First-principles data

compound  system  method  result
MoOI4 adsorbed on Mo/Si-terminated tetragonal MoSi2(110)  -  rev-vdW-DF2  minimum bond length from adsorbed-species molybdenum to surface silicon 2.47 angstrom; shortest Mo_ads–Mo_surf distance 2.75 angstrom; minimum bond length from adsorbed-species iodine to surface molybdenum 2.79 angstrom; minimum bond length from adsorbed-species iodine to surface silicon 2.94 angstrom; minimum bond length from adsorbed-species oxygen to surface silicon 1.74 angstrom; minimum bond length from adsorbed-species oxygen to surface molybdenum 2.08 angstrom
MoO on Si-precovered Mo(321) (16.2 Si/nm²)  1.11 nm² cell  rev-vdW-DF2  minimum bond length from adsorbed-species molybdenum to surface silicon 2.46 angstrom; shortest Mo_ads–Mo_surf distance 3.25 angstrom; minimum bond length from adsorbed-species oxygen to surface silicon 1.67 angstrom; d(Mo–O) in the adsorbate 1.97 angstrom